- Ru(0001) with a terrace Cl coverage of 6.0 nm⁻², etch step *RuO2Cl + *Cl → RuO2Cl2(g) (the Ru is an adatom, and takes Cl from the terrace), A = 1.01 nm² per surface cell: r²SCAN+rVV10 zero-point correction to the reaction energy (to the separated products) -0.01 eV
- gas-phase ligand exchange between MoO2F2 and AlH3 to form MoH(O)2F and AlH2F: r²SCAN-D4//ωB97X-D3(BJ) (remark: not checked against measurements) transition-state enthalpy at 298 K (relative to the separated reactants, singlet path, step 2 of 2) -93.1 kJ/mol
- low-density amorphous InGaZnO4 (5.24 g/cm³), Ga atom (neighbours O at 1.82, 1.83 and 1.83 Å; nearest metal Zn at 2.77 Å; 1.51 Å from the defect) with the most spin in its sphere at an O vacancy (charge +1; the missing O was bonded to 1 Ga and 2 Zn; nearest metals Ga at 1.5 Å, Zn at 1.8 Å, Zn at 2.1 Å, Zn at 3.4 Å and Ga at 3.6 Å): DFT (r2SCAN) (remark: not checked against measurements; a learned potential made the glass; this method's Ga and In couplings were 30 to 70% too small in two measured radicals; the isotropic part lacks core polarization; this form is never the stable one in HSE06) isotropic ⁶⁹Ga hyperfine coupling 924 MHz, principal ⁶⁹Ga hyperfine value (smallest in size) 870 MHz, principal ⁶⁹Ga hyperfine value (middle in size) 872 MHz, principal ⁶⁹Ga hyperfine value (largest in size) 1029 MHz
- the gas-phase dissociation Co(SiCl3)(CO)3⁻ → Co(SiCl3)(CO)2⁻ + CO: ωB97M-V//ωB97X-D3(BJ) (remark: not checked against measurements; the double hybrid and the other functionals disagree) dissociation energy at 0 K 1.37 eV